Simulation summary

According to DFT (PBE), Si (C2/m) (+1.6% biaxial strain in the (001) plane) has a softest optical mode frequency at q = 0 (negative if unstable) of 94.75 cm-1.